TaNb2WS8 in R3m, #160, Se atom occupying a S lattice site (Se_S) (site 5 of 8), 1 in 24 by r²SCAN+D3(BJ) → density of states within about 0.4 eV of the Fermi level 0.507 states/eV per atom
(100) BaEu2NiO5 surface in Immm, #71, 3.8 Å film by PBEsol → work function 3.1 eV
Ti5TaIn4 in P4/mmm, #123 by PET-OMat-S (machine-learned potential) → volume 19 Å³ per atom
(100) YAg2GaAl surface in P4/nmm, #129, 8.3 Å film by optB88-vdW → work function 3.9 eV